With r²SCAN + transition-state theory with r²SCAN vibrations, we obtain for HfSi2 (Cmcm) (at stoichiometry) (remark: this method missed its lab check on diffusion in compounds; a lower path may exist) an activation energy for net-transport (not tracer) diffusion of Hf along the a axis at 300 °C of 4.04 eV, a base-10 logarithm of the net-transport diffusion coefficient of hafnium along [100], as distinct from its tracer value, in cm²/s at 100 °C of -55.4, a base-10 logarithm of the net-transport diffusion coefficient of hafnium along [100], as distinct from its tracer value, in cm²/s at 300 °C of -36.3, a base-10 logarithm of the net-transport diffusion coefficient of hafnium along [100], as distinct from its tracer value, in cm²/s at 400 °C of -31.1, a frequency factor D_0 for net Hf transport along a (not the tracer value) of 0.1 cm²/s and a V_a of D_Hf parallel to the a-axis (net-transport diffusivity, not tracer) of 1.52 atomic volumes.
With RPBE + transition-state theory with r²SCAN vibrations, we obtain for HfSi (Pnma) (0.2 at.% excess Hf) (remark: the same calculation in r2SCAN missed its lab check on diffusion in compounds; a lower path may exist) an Arrhenius activation energy of the b-axis net-transport diffusion coefficient (not the tracer one) of Hf at 300 °C of 1.53 eV, a log₁₀(D_b / cm² s⁻¹) for net Hf transport at 100 °C (non-tracer) of -29.2, a log₁₀(D_b / cm² s⁻¹) for net Hf transport at 300 °C (non-tracer) of -21.5 and a log₁₀(D_b / cm² s⁻¹) for net Hf transport at 400 °C (non-tracer) of -19.5.
Calculations on Hf2Si (I4/mcm) (Hf-rich by 0.2 at.%) with RPBE + transition-state theory with r²SCAN vibrations (remark: the same calculation in r2SCAN missed its lab check on diffusion in compounds; a lower path may exist) yield a local Arrhenius slope −k_B ∂ln D/∂(1/T) at 300 °C for net-transport, non-tracer D of Hf within the basal plane of 5.44 eV, a log10[D_Hf (cm² s⁻¹)] for net mass transport, not tracer diffusion, at 100 °C, ⊥ c of -75.6, a log10[D_Hf (cm² s⁻¹)] for net mass transport, not tracer diffusion, at 300 °C, ⊥ c of -49.9 and a log10[D_Hf (cm² s⁻¹)] for net mass transport, not tracer diffusion, at 400 °C, ⊥ c of -42.8.
With RPBE + transition-state theory with r²SCAN vibrations, we obtain for HfAl (Cmcm) (0.2 at.% excess Hf) (remark: the same calculation in r2SCAN missed its lab check on diffusion in compounds; a lower path may exist) a local Arrhenius slope −k_B ∂ln D/∂(1/T) at 300 °C for net-transport, non-tracer D of Hf along c of 2.04 eV, a log10 of the mass-transport (non-tracer) diffusion coefficient of Hf along the c axis in cm²/s at 100 °C of -33.3, a log10 of the mass-transport (non-tracer) diffusion coefficient of Hf along the c axis in cm²/s at 300 °C of -23.7 and a log10 of the mass-transport (non-tracer) diffusion coefficient of Hf along the c axis in cm²/s at 400 °C of -21.0.